First-principles data

wurtzite AlN [P63mc], Ca–H defect pair (Ca_Al–H_i), charge -1, spin 1/2, about Cs symmetry, nucleus: H with 3 Al at 2.00 to 2.10 Å, 4 N at 2.13 to 2.29 Å and 1 Ca at 2.27 Å, part of the defect and with the most spin | DD-PBE0 on HSE06 geometries (remark: this charge is never the stable one) | A_iso(¹H) 1063 MHz | ¹H anisotropic hyperfine constant b (A∥ = a + 2b) 2.41 MHz | atomic spin population (Voronoi partitioning) 0.504 electrons
A-type La2O3, vacancy–H defect pair (V_O–H_i), charge -3, spin 1, on the O site with 4 La at a mean 2.39 Å, about C3v symmetry, nucleus: H with 4 La at 2.28 to 2.38 Å, part of the defect, 2.28 Å from the atom with the most spin | DFT-HSE06 (remark: not fully relaxed) | A_iso(¹H) -2.73 MHz | ¹H anisotropic hyperfine constant b (A∥ = a + 2b) -0.50 MHz | atomic spin population (Voronoi partitioning) 0.043 electrons | atomic s spin population ρs (PAW sphere) -0.001 electrons
HfZrO4 [Pc], Al–H defect pair (Al_Zr–H_i), polar orthorhombic phase, Hf and Zr in alternate (001) planes, charge +1, spin 1/2, about C1 symmetry, nucleus: H with 1 O at 0.98 Å and 1 Hf at 2.46 Å, part of the defect, 3.36 Å from the atom with the most spin | DD-PBE0 on HSE06 geometries (remark: a lower, rearranged state exists) | A_iso(¹H) 0.28 MHz | ¹H anisotropic hyperfine constant b (A∥ = a + 2b) 1.80 MHz | atomic spin population (Voronoi partitioning) 0.001 electrons